First-principles data

formula; symmetry; system; method; net spin moment of the cell [μB]; largest spin moment on one atom [μB]
ScInO₃; R32; neutral Sc monovacancy (V_Sc), simulation box of 40 atoms; DFT (LDA); 3; 0.458